Relaxed structures from a DFT study of interstitial N in a stack of amorphous Ta2O5 between TiN(001) electrodes with 5.2 more O per nm²

They can include metastable forms and reference structures, such as a clean host or a free molecule. Learned potentials proposed many of the starting structures, and made any amorphous part.

A periodic cell (N66O112Ta40Ti65), relaxed in r2SCAN:
283
Lattice="10.79 0 0 0 10.79 0 -1.1909 1.031 29.9205" pbc="T T T"
Ti 9.638 1.371 0.025
Ti 10.429 7.93 0.009
Ti 7.118 2.927 0.084
Ti 0.587 3.809 0.085
Ti 6.338 7.172 0.083
Ti 1.319 10.454 0.1
N 2.6 4.236 0.204
N 0.076 5.901 0.238
N 4.214 6.753 0.238
N 8.392 7.535 0.231
N 7.549 0.893 0.29
N 0.952 1.749 0.279
N 5.049 2.547 0.25
N 9.212 3.366 0.287
N 6.762 5.031 0.268
N 1.782 8.407 0.269
N 5.929 9.239 0.27
N 10.051 10.038 0.284
N 3.402 0.117 0.374
Ti 5.491 0.5 0.379
N 5.491 0.504 2.32
N 9.644 1.331 2.31
Ti 0.937 1.759 2.342
N 7.142 2.985 2.296
Ti 9.217 3.413 2.333
N 0.514 3.827 2.277
Ti 2.592 4.236 2.301
N 4.661 4.659 2.279
Ti 6.742 5.074 2.277
N 8.805 5.473 2.312
Ti 0.094 5.896 2.295
N 2.164 6.309 2.284
Ti 4.228 6.712 2.288
N 6.317 7.127 2.276
Ti 8.399 7.54 2.315
N 10.466 7.961 2.284
Ti 1.773 8.37 2.317
N 3.832 8.802 2.314
N 7.981 9.62 2.307
Ti 10.05 10.035 2.332
N 1.328 10.457 2.292
Ti 3.37 0.095 2.376
Ti 7.612 0.903 2.375
N 2.999 2.173 2.36
Ti 5.033 2.626 2.355
Ti 5.906 9.168 2.364
Ti 5.503 0.514 4.419
Ti 9.628 1.334 4.445
N 0.918 1.747 4.434
Ti 7.142 3.013 4.447
Ti 0.495 3.843 4.43
N 2.589 4.245 4.413
Ti 4.674 4.656 4.429
Ti 8.79 5.473 4.441
N 0.082 5.894 4.42
Ti 2.168 6.311 4.445
N 4.244 6.725 4.433
Ti 6.329 7.122 4.417
N 8.385 7.547 4.45
Ti 10.449 7.945 4.45
N 1.748 8.384 4.407
Ti 7.976 9.614 4.447
N 10.045 10.042 4.442
Ti 1.332 10.452 4.425
N 7.57 0.916 4.478
Ti 3.007 2.173 4.505
N 5.079 2.586 4.472
N 9.22 3.405 4.458
N 6.732 5.063 4.481
Ti 3.834 8.8 4.463
N 5.907 9.21 4.452
N 3.413 10.877 4.451
Ti 0.88 1.72 6.511
Ti 2.603 4.264 6.522
N 4.656 4.653 6.529
N 8.815 5.486 6.518
Ti 0.046 5.87 6.533
Ti 1.734 8.409 6.477
Ti 10.034 10.07 6.531
Ti 3.422 10.882 6.519
N 5.497 0.52 6.583
Ti 7.586 0.902 6.579
N 9.636 1.324 6.595
N 3.01 2.168 6.599
Ti 5.14 2.632 6.591
N 7.159 2.977 6.607
Ti 9.201 3.39 6.592
N 0.507 3.818 6.566
N 2.155 6.32 6.558
Ti 4.275 6.708 6.558
N 6.313 7.147 6.561
Ti 8.342 7.527 6.605
N 10.442 7.972 6.579
N 3.821 8.804 6.552
Ti 5.92 9.216 6.554
N 7.978 9.621 6.604
N 1.332 10.465 6.554
Ti 6.721 5.09 6.829
N 1.714 8.409 8.548
N 0.969 1.724 8.602
Ti 2.986 2.122 8.561
N 9.344 3.304 8.639
N 2.567 4.237 8.561
N 0.095 5.892 8.588
N 4.137 6.8 8.622
N 5.868 9.264 8.593
N 3.408 10.909 8.603
N 7.605 0.862 8.706
N 7.33 4.774 8.706
Ti 2.13 6.373 8.72
N 8.353 7.515 8.675
Ti -0.289 8.057 8.698
Ti 3.735 8.816 8.674
N 10.063 10.058 8.664
N 5.062 2.649 8.762
Ti 0.539 3.798 8.796
N 6.131 5.389 8.801
Ti 5.464 0.473 8.974
Ti 9.779 1.299 9.035
Ti 7.341 2.825 9.049
Ti 7.983 9.65 8.988
Ti 1.349 10.46 8.951
Ti 6.135 7.343 9.161
Ti 4.378 4.53 9.256
Ti 9.008 5.656 9.253
O 3.634 8.84 10.513
O 0.708 3.745 10.6
O 2.094 6.312 10.571
O -0.322 7.97 10.563
O 1.627 10.457 10.699
O 5.222 11.043 10.715
O 10.12 1.484 10.828
O 7.62 3.001 10.828
O 7.741 9.5 10.765
O 6.075 7.494 10.927
O 3.857 4.44 11.049
O 9.025 5.79 11.043
O 3.196 1.671 11.37
Ta 3.47 10.418 11.465
Ta 0.276 2.594 12.086
Ta 9.955 7.207 12.128
Ta 2.353 5.64 12.254
Ta 6.744 8.763 12.285
O 5.727 2.86 12.45
Ta 3.883 2.997 12.526
Ta 7.584 3.447 12.666
O 4.786 9.467 12.71
O 9.602 3.452 12.781
O 1.946 3.693 12.818
O 0.529 6.035 12.778
O 8.246 7.76 12.88
O 3.041 7.186 12.985
O -0.028 8.752 13.007
O 0.829 1.122 13.189
O 2.582 10.01 13.229
O 7 5.112 13.284
O 7.084 10.384 13.261
O 4.144 4.911 13.497
O 5.704 7.549 13.717
Ta 0.67 10.147 13.994
O 7.716 2.225 14.071
O 3.874 1.969 14.175
Ta 3.788 8.549 14.174
O 9.56 10.75 14.161
Ta 5.596 5.75 14.516
Ta 7.888 11.23 14.757
O 1.78 8.453 14.932
O 5.735 3.951 15.48
O 4.214 6.882 15.502
O 4.301 9.736 15.577
O 6.059 1.006 15.798
Ta 4.657 2.44 15.802
O 9.77 7.891 15.797
O 7.296 9.618 15.777
O 7.083 6.284 15.872
O 0.565 10.399 15.909
O 3.152 3.525 16.237
O 1.007 5.795 16.249
O 8.92 1.031 16.535
Ta 0.867 7.63 16.481
Ta 8.026 8.015 16.524
O 0.63 2.665 16.609
Ta 5.409 10.258 17.118
Ta 0.13 1.003 17.157
Ta 1.781 4.279 17.317
O 5.783 8.368 17.277
O 4.233 1.361 17.43
O 2.556 8.006 17.36
O 7.662 3.278 17.519
O 5.332 5.425 17.588
Ta 4.154 6.976 17.578
Ta 7.142 5.098 17.73
O 8.45 6.514 17.903
O 8.575 8.964 18.022
O 2.902 5.563 18.058
O 1.6 11.24 18.218
O 0.151 7.763 18.284
O 6.781 11.104 18.26
Ta 8.11 1.615 18.351
O 4.128 10.07 18.652
O 9.92 1.2 18.799
O 2.501 2.953 18.78
O 0.452 4.377 18.762
Ta 3.137 1.093 19.19
O 4.571 7.521 19.302
Ta 9.382 7.747 19.408
O 7.059 5.101 19.558
O 8.007 2.371 20.101
O 7.417 7.937 20.168
Ta 1.192 3.613 20.318
Ta 3.651 8.827 20.348
O 4.674 1.309 20.375
O 9.235 6.272 20.516
O 2.552 10.419 20.677
O 1.87 1.824 20.773
O 9.655 9.065 20.805
O 2.391 4.81 20.965
O 7.056 10.622 21.149
O -0.461 3.441 21.247
Ta 7.225 6.276 21.196
O 2.717 7.48 21.163
O 5.346 5.971 21.403
O 4.836 9.238 21.663
Ta 8.505 3.083 21.822
Ta 8.075 9.222 21.844
Ta 5.636 0.884 22.008
Ta 3.576 5.907 22.182
O 7.924 4.773 22.26
O 6.691 2.312 22.364
Ta 2.059 11.516 22.463
O 7.447 7.594 22.645
O 3.971 1.443 22.935
O 0.4 11.036 23.083
O 3.981 4.329 23.151
O 1.81 5.937 23.227
O 9.155 2.164 23.326
O 1.789 2.43 23.338
O 8.771 10.108 23.325
O 4.202 7.268 23.413
O 2.84 9.962 23.465
O 5.816 10.419 23.563
Ta 4.446 9.12 23.786
Ta 3.325 2.957 24.366
Ta 9.681 11.474 24.402
Ta 1.379 5.906 24.971
O 0.446 7.627 25
O 5.151 3.036 25.279
O 2.437 4.261 25.361
O -0.264 5.048 25.441
O 0.275 1.369 25.565
O 4.62 8.748 25.626
O 3.001 1.463 25.681
O 8.329 1.226 25.753
O 7.858 4.261 25.852
O 9.55 9.993 25.86
O 5.477 5.914 25.96
O 2.644 6.892 26.02
O 1.31 9.837 26.309
Ta 6.076 4.175 26.356
O 9.194 7.213 26.398
Ta -0.085 8.567 26.52
Ta 9.147 5.425 26.71
Ta 4.331 7.186 26.738
Ta 1.659 11.674 26.821
Ta 8.776 11.199 27.406
O 1.868 2.53 28.03
O 7.615 6.005 28.039
O 0.769 7.621 28.034
O 5.831 3.741 28.124
O 3.68 5.864 28.123
O 9.343 9.258 28.144
O 7.056 10.719 28.093
O -0.09 11.47 28.128
O 8.53 2.2 28.183
O -0.653 4.838 28.172
O 5.039 8.153 28.19
O 2.71 10.55 28.183
Ti 1.832 3.079 29.702
Ti 7.597 6.4 29.746
Ti 0.987 7.42 29.8
Ti 2.665 9.936 29.822
Ti 3.453 5.673 29.857
Ti 6.764 10.676 29.891
